Simulation summary

mBEEF run on triclinic C26H17F2NO4 (P-1, No. 2), P = 6 GPa finished: theoretical lowest direct band-gap energy E_dir = 2.804 eV
DFT-r2SCAN run on YScIn2N4 (R3m), +1% biaxial strain in the (0001) plane finished: volume per atom = 13 A^3/atom
DFT-PBEsol run on hexagonal ordered W0.5Mo0.5N (P-6m2, No. 187) finished: bulk modulus B0 = 386 GPa
SG4 run on monoclinic ordered Rb0.5K0.5Cu2Cl2I (Pm, No. 6) finished: ΔEf = -0.9 eV atom⁻¹
DFT-r2SCAN run on rhombohedral ordered Hg0.4Mg0.6S0.8Se0.2 (R3m, No. 160) finished: a-axis lattice constant = 4.122 angstrom, c = 50.31 angstrom, calculated density = 4.584 g/cm3, mean nearest-neighbour (NN) spacing = 2.487 angstrom, distance from magnesium to the closest atom in its first coordination shell = 2.441 angstrom, largest Mg–ligand distance in the first coordination shell = 2.537 angstrom
r²SCAN+rVV10 run on Ta7Co (Im-3m), on the lattice of V7Co finished: density of states within about 0.2 eV of the Fermi energy = 0.585 states/eV per atom, spin polarisation in the vicinity of the Fermi level = 5.75 %, maximum site-projected spin moment = 0.471 μ_B
PBE0 run on trigonal ordered Mg0.25Cd0.5Hg0.25S (P3m1, No. 156), cell parameters taken from MgCd2HgSe4 finished: theoretical bandgap = 2.1 eV
HSEsol run on tetragonal Y3Fe2Au (P4/mmm, No. 123) (remark: doubtful) finished: volume per atom = 22 A^3/atom
PET-OMAD-S (machine-learned potential) run on orthorhombic Nb3Ru (Cmcm, No. 63), +1% (001) biaxial strain finished: strain energy per atom = 2.547 meV per atom, half-trace of the in-plane stress tensor (compression negative) = 2.477 GPa
DFT-PBEsol run on monoclinic CaMg2S3 (C2/c, No. 15) finished: total (electronic + ionic) dielectric constant = 16
DFT-r2SCAN run on cubic V (Im-3m, No. 229) finished: a-axis lattice constant = 2.987 angstrom, calculated density = 6.347 g/cm3, mean nearest-neighbour (NN) spacing = 2.587 angstrom, minimum nearest-neighbour distance for V = 2.587 angstrom [experiment: a = 3.024 Å (bcc), density = 6.1 g/cm³ (bcc)]
SevenNet-l3i5 (machine-learned potential) run on monoclinic PdFe4 (C2/m, No. 12) finished: lowest zone-centre optic mode frequency (negative when imaginary) = 125.5 cm^-1
rev-vdW-DF2 run on tetragonal VNbO5 (P4/nmm, No. 129) finished: theoretical bandgap = 1.3 eV
rMS-RPBEl run on tetragonal La3Ni2S6 (I4/mmm, No. 139), -1.2% (001) biaxial strain finished: density of states within about 0.4 eV of the Fermi energy = 0.436 states/eV per atom
DFT-r2SCAN run on monoclinic Ag3HfCl7 (Cm, No. 8) (remark: doubtful: it includes the strain energy of another functional's geometry) finished: ΔEf = -1.3 eV atom⁻¹
DFT-PBEsol run on palmierite-type Sr3V2O8 finished: effective mass of electrons = 1.99 m₀
DFT-PBEsol run on hexagonal Hf3RhCo2Al3 (P-62m, No. 189) finished: ΔEf = -0.7 eV atom⁻¹
r²SCAN+D3(BJ)-ATM run on tetragonal Sc5Cu4Al (P4/mmm, No. 123), uniaxial [100] strain of +4.5%, laterally clamped finished: theoretical bandgap = 0.0 eV
DFT-r2SCAN run on trigonal PbCdS2 (P3m1, No. 156) finished: volume per atom = 30 A^3/atom
rev-vdW-DF2 run on trigonal TaMo2S5Te (P3m1, No. 156) finished: bulk modulus B0 = 55 GPa
DFT-PBEsol run on hexagonal Eu2AgAuAs2 (P-6m2, No. 187), uniaxial [1-100] strain of +3%, laterally clamped finished: mean nearest-neighbour (NN) spacing = 2.807 angstrom, distance from europium to the closest atom in its first coordination shell = 3.230 angstrom, largest Eu–ligand distance in the first coordination shell = 3.319 angstrom
EV93 run on cubic Cs2AuRhCl6 (Fm-3m, No. 225) finished: lowest photon energy hν with α ≥ 10 μm⁻¹ = 1.306 eV, reflectivity at 589 nm = 46.62 %, refractive index at 589 nm = 1.617, extinction coefficient at 589 nm = 2.295, refractive index at 193 nm = 1.711, extinction coefficient at 193 nm = 0.117
rev-vdW-DF2 run on rhombohedral Li2RuBr6 (R-3, No. 148) finished: maximum site-projected spin moment = 1.318 μ_B
DFT-PBEsol run on Pb3Si13 (R3m), -1.5% uniaxial strain along [0001] finished: density of states within about 0.4 eV of the Fermi energy = 0.157 states/eV per atom, strain energy per atom = 2.017 meV per atom, applied uniaxial stress (σ > 0 for tension) = -1.884 GPa